Crystal  System  Method  Remark  F 1s BE (vs. E_vac of the adsorbate-free surface, one-point calibration to experiment) [eV]
fluorinated monoclinic HfO₂(1̄11) with a surface F density of 18.3 × 10¹⁴ cm⁻²  surface F atom (bonded to 2 Hf; 0.3 Å below the adsorbate-free surface's top heavy atom; one of 3 alike) beside intact adsorbed Ta(NMe2)5, coverage 0.76 × 10¹⁴ cm⁻²  PBEsol ΔSCF on r2SCAN+rVV10 geometries  its lab check passed, but had no case like this; the surface is metastable, as it has a lower form; a bond of the surface opens  692.29